* Zr2AlC MAX phase(11-20) slab (P63/mmc, no. 194), 8.2 Å film: DFT-LDA mean distance to the nearest neighbour 2.294 Å, distance between the film's outermost nuclei 6.432 Å, shortest distance between two atoms 2.143 Å
* C3 Ta2 Ti1(10-10) slab (P-3m1, no. 164), 5.4 Å film: GGA-PBEsol mean distance to the nearest neighbour 2.013 Å, distance between the film's outermost nuclei 4.181 Å, shortest distance between two atoms 1.992 Å